DFT results

interstitial C near the interface of SiO2 on Si3N4, 1.3 Å into the amorphous SiO2 from interface 2, bonded to 1 N + 1 O + 1 Si at charge +2, bonded to 1 O + 2 Si at charge -2 by HISS (remark: one site in one model; the defect moves or rebonds away from this site; the same calculation in HSE06 missed its lab check) => E(0/-1) − EV, with EV of amorphous Si₃N₄ 3.09 eV